* MnSb2F12 (P-1): r2SCAN+U+rVV10 mean vibrational wavenumber of the Mn sublattice 197 cm⁻¹, mean vibrational wavenumber of the Sb sublattice 243 cm⁻¹, mean vibrational wavenumber of the F sublattice 323 cm⁻¹
* D024 HfPd3 (P63/mmc): r2SCAN meta-GGA mean vibrational wavenumber of the Hf sublattice 110 cm⁻¹, mean vibrational wavenumber of the Pd sublattice 148 cm⁻¹
* rocksalt silver chloride (Fm-3m): r2SCAN meta-GGA mean vibrational wavenumber of the Ag sublattice 65 cm⁻¹, mean vibrational wavenumber of the Cl sublattice 133 cm⁻¹
* Fe3Al2Si3 (P-1): r2SCAN meta-GGA mean vibrational wavenumber of the Fe sublattice 279 cm⁻¹, mean vibrational wavenumber of the Al sublattice 313 cm⁻¹, mean vibrational wavenumber of the Si sublattice 346 cm⁻¹
* MgCoP₄O₁₂ (C2/c): r2SCAN+U mean vibrational wavenumber of the Mg sublattice 312 cm⁻¹, mean vibrational wavenumber of the Co sublattice 211 cm⁻¹, mean vibrational wavenumber of the P sublattice 645 cm⁻¹, mean vibrational wavenumber of the O sublattice 537 cm⁻¹
* MoSi2-type FeAl₂: r2SCAN meta-GGA mean vibrational frequency 292 cm⁻¹, Debye characteristic temperature from the first moment of the phonon spectrum 560 K, largest gap in the phonon spectrum 0 cm⁻¹, zero-point vibrational energy 54.3 meV atom⁻¹, c_V(298 K) 0.573 J/g·K
* vanadium tetrafluoride (VF₄) (P2₁/c): r2SCAN+U+rVV10 mean vibrational wavenumber of the V sublattice 348 cm⁻¹, mean vibrational wavenumber of the F sublattice 323 cm⁻¹
* Ba₃Y₂Cu₂PtO₁₀ (C2/m): r2SCAN meta-GGA mean vibrational wavenumber of the Ba sublattice 104 cm⁻¹, mean vibrational wavenumber of the Y sublattice 193 cm⁻¹, mean vibrational wavenumber of the Cu sublattice 211 cm⁻¹, mean vibrational wavenumber of the Pt sublattice 198 cm⁻¹, mean vibrational wavenumber of the O sublattice 388 cm⁻¹